Computed values

We ran r2SCAN+rVV10 on an O atom (bonded to 3 Cu of the surface; one of 2 alike) of the adsorbed product of the step O2 → O* + O* (O2 dissociates at its O-O bond) on bare Cu(111) (coverage 1.14 per nm²) (remark: the product may have lower forms) and found that its shortest bond length O-Cu (to the surface) is 1.80 Å, its longest bond length O-Cu (to the surface) is 1.87 Å and its height above the adsorbate-free surface's top heavy atom is 1.3 Å.